Crystal	Space group	System	Functional	Remark	Result
CuThCsPo3	Cmcm	(001) surface plane	r2SCAN+rVV10	-	surface formation energy 0.4 J/m²
CsSbO3	R-3	-	r2SCAN+rVV10	-	formation enthalpy -1.8 eV per atom
Ac2PS	R-3m	(10-14) surface plane	r2SCAN	-	E_vac − EF 2.1 eV
Sr15CuO32	C2/m	-	r2SCAN0	the magnetic order is undecided	net magnetic moment μ 0.0 Bohr magnetons per atom